## SrPt<sub>2</sub>Si (P3<sub>2</sub>12), Ca<sub>Sr</sub> defect, site fraction 1/9
r²SCAN results
ΔE<sub>sub</sub>: -0.03 eV

## GaNbO<sub>4</sub> (I4<sub>1</sub>md), (110) surface, 4.6 Å thick layer
SevenNet-l3i5 (machine-learned potential) results
surface energy per unit area: 0.70 J/m2

## Cs3RbAu2P2 (Pm), neutral P vacancy (6-fold site), 32-atom cell, from the pure elements
PET-OMat-S (machine-learned potential) results
energy of formation: 2.28 eV

## BaZn2Al5 (Immm)
HSE06 results
remark: doubtful: it includes the strain energy of another functional's geometry
formation energy per atom: -0.16 eV per atom